Computed values

| Crystal | Space group | System | Method | M<sub>tot</sub> per cell [μB] | Maximum local spin moment [μB] |
|---|---|---|---|---|---|
| ordered Hg<sub>0.5</sub>Zn<sub>0.5</sub>C<sub>2</sub>N<sub>2</sub>S<sub>2</sub> | #1 | neutral C<sub>N</sub>, simulation box of 28 atoms | r2SCAN+D4 | 1 | 0.162 |